Calculated properties

Compound  System  Method  Remark  Ideal coercive field from the steepest point of the switching energy profile, forward [MV/cm]  Backward intrinsic coercive field (maximum-slope estimate from the switching path) [MV/cm]
polar orthorhombic (Pca21) ZrO2 with Sr on 3.12% of the cation sites and compensating vacancies on 1.56% of the O sites  (111) film at +2% biaxial strain, one quasi-random Zr31SrO63 cell, uniform polarization reversal with oxygen crossing the cation planes, through Pbcm  r²SCAN+rVV10  this method missed its lab check; real films switch at far lower fields  16.0  14.2